DFT results

Within a collision-limit estimate on CCSD(T)//PBE0-D3(BJ), the gas-phase reaction WF6(NHMe2) → WF6 + HNMe2 (remark: not checked against measurements; at the collision or kT/h limit) is found to have a log10 of the upper limit to the high-pressure-limit rate constant (s⁻¹) at 300 °C of 13.1.
the gas-phase reaction Ru(C2H4)(CO)4 → Ru(C2H4)(CO)3 + CO was studied in a collision-limit estimate on PBE0-D3(BJ) (remark: not checked against measurements), where its log10 of the upper limit to the high-pressure-limit rate constant (s⁻¹) at 200 °C equals 2.3, its log10 of the upper limit to the high-pressure-limit rate constant (s⁻¹) at 300 °C equals 5.1 and its log10 of the upper limit to the high-pressure-limit rate constant (s⁻¹) at 400 °C equals 7.0.
the gas-phase reaction Li(thd) → Li + thd (thd: 2,2,6,6-tetramethyl-3,5-heptanedionato) was studied in a collision-limit estimate on PBE0-D3(BJ) (remark: not checked against measurements), where its log10 of the upper limit to the high-pressure-limit rate constant (s⁻¹) at 200 °C equals -34.0, its log10 of the upper limit to the high-pressure-limit rate constant (s⁻¹) at 300 °C equals -24.9 and its log10 of the upper limit to the high-pressure-limit rate constant (s⁻¹) at 400 °C equals -18.5.
the gas-phase reaction GeCpMe3 → GeCpMe2 + Me was studied in a collision-limit estimate on ωB97M-V//PBE0-D3(BJ) (remark: not checked against measurements), where its log10 of the upper limit to the high-pressure-limit rate constant (s⁻¹) at 200 °C equals -18.0, its log10 of the upper limit to the high-pressure-limit rate constant (s⁻¹) at 300 °C equals -11.6 and its log10 of the upper limit to the high-pressure-limit rate constant (s⁻¹) at 400 °C equals -7.1.
the gas-phase reaction ReI5 → ReI4 + I was studied in a collision-limit estimate on CCSD(T)//PBE0-D3(BJ) (remark: not checked against measurements; a ground state's spin is unsure), where its log10 of the upper limit to the high-pressure-limit rate constant (s⁻¹) at 200 °C equals 2.6, its log10 of the upper limit to the high-pressure-limit rate constant (s⁻¹) at 300 °C equals 5.2 and its log10 of the upper limit to the high-pressure-limit rate constant (s⁻¹) at 400 °C equals 7.0.
Within a collision-limit estimate on PBE0-D3(BJ), the gas-phase reaction WF → W + F (remark: not checked against measurements; a ground state's spin is unsure) is found to have a log10 of the upper limit to the high-pressure-limit rate constant (s⁻¹) at 200 °C of -40.8, a log10 of the upper limit to the high-pressure-limit rate constant (s⁻¹) at 300 °C of -31.1 and a log10 of the upper limit to the high-pressure-limit rate constant (s⁻¹) at 400 °C of -24.3.
Within a collision-limit estimate on ωB97M(2)//PBE0-D3(BJ), the gas-phase reaction TaCl4(NEt2) → TaCl4 + NEt2 (remark: not checked against measurements) is found to have a log10 of the upper limit to the high-pressure-limit rate constant (s⁻¹) at 200 °C of -15.7, a log10 of the upper limit to the high-pressure-limit rate constant (s⁻¹) at 300 °C of -9.5 and a log10 of the upper limit to the high-pressure-limit rate constant (s⁻¹) at 400 °C of -5.1.
Within a collision-limit estimate on ωB97M(2)//PBE0-D3(BJ), the gas-phase reaction Y(SiMe3)3 → Y(SiMe3)2 + SiMe3 (remark: not checked against measurements) is found to have a log10 of the upper limit to the high-pressure-limit rate constant (s⁻¹) at 200 °C of -4.9, a log10 of the upper limit to the high-pressure-limit rate constant (s⁻¹) at 300 °C of -0.6 and a log10 of the upper limit to the high-pressure-limit rate constant (s⁻¹) at 400 °C of 2.5.